First-principles data

Ir1 Sn2(1 1 1) surface (Fm-3m, cubic), thickness t = 3.7 Å
functional: r2SCAN
DOS near EF (about ±0.2 eV): 0.372 states/eV per atom

Al1 Ga1 N2(1 0 0) surface (Pmn2_1, orthorhombic), thickness t = 6.3 Å
functional: HSE06@PBE
calculated band gap: 3.47 eV